SrCaMgAsP in Cmc21
functional: r²SCAN+D3(BJ)-ATM
remark: doubtful: it includes the strain energy of another functional's geometry
alloy formation enthalpy from the Cmc21 parent compounds SrCaMgP2 and SrCaMgAs2: 0.783 meV per atom